Computed values

Calculations on SiTeS4 (space group P2/m) with rev-vdW-DF2 yield a harmonic mean of the directional hole effective masses of 0.324 m_0, a VRH shear modulus G of 20.93 GPa, an E_Hill of 52.38 GPa and a Poisson's ratio (Voigt–Reuss–Hill average) of 0.251. Calculations on CdMg3Te3S (space group R3m) with vdW-DF3-opt2 yield a harmonic mean of the directional hole effective masses of 0.376 m_0, a highest phonon frequency at q = 0 for the cell used in the calculation of 296.8 1/cm and a mixing enthalpy with respect to P-43m Mg3CdTe4 and P-43m Mg3CdS4 of 28.78 meV/atom. Calculations on the tantalum molybdenum nitride TaMo2N3 (space group Amm2) with optB88-vdW yield a density of states within about 0.2 eV of the Fermi energy of 0.529 states/eV per atom. With PET-OMAD-S (machine-learned potential), we obtain for the La-Pd-Au compound LaPd2Au (space group P4/mmm) a bulk modulus of 108 GPa. Calculations on As5P3 (space group P3m1) with rVV10 yield a density of states within about 0.2 eV of the Fermi energy of 0.146 states/eV per atom. Calculations on ordered Cd0.25Hg0.75Te (space group Amm2) with PET-MAD-S 1.6 (machine-learned potential) yield a volume per atom of 37.5 A^3/atom. Calculations on the cesium potassium indium bromide Cs2KInBr4 (space group P2/m) (pressure: 6 GPa) with PET-OMAD-S (machine-learned potential) yield a volume per atom of 31.4 A^3/atom. Calculations on FrHO (space group Cmc21) with r2SCAN meta-GGA yield a volume per atom of 19.9 A^3/atom. Calculations on ThNBr (space group P4/nmm) (-0.5% biaxial strain in the (001) plane) with HSE06 hybrid DFT (remark: doubtful: it relaxed to a cell whose proportions differ from the given one's by over 8%) yield a calculated E_gap of 3.85 eV. Calculations on the Cr-Ir compound CrIr3 (space group Pm-3m) (uniaxially strained by +3% along [111]) with optB86b-vdW yield a density of states within about 0.2 eV of the Fermi energy of 0.764 states/eV per atom, a Fermi-surface average of v_F of 5.354 10⁵ m/s, a spin polarization around the Fermi energy of 41.62 %, a largest single-site spin moment (m_max) of 1.727 μB, a total energy per atom referenced to zero strain of 23.09 meV/atom and a uniaxial stress σ (positive in tension) of 17.48 GPa. With vdW-DF-C09, we obtain for the Ni-Fe-Al compound Ni3FeAl4 (space group P4/mmm) a density of states within about 0.2 eV of the Fermi energy of 0.599 states/eV per atom. Calculations on the scandium indium aluminum nitride Sc2InAlN4 (space group Pm) (+1% biaxial strain parallel to (010)) with DFT (PBEsol) yield a calculated E_g (direct) of 1.988 eV.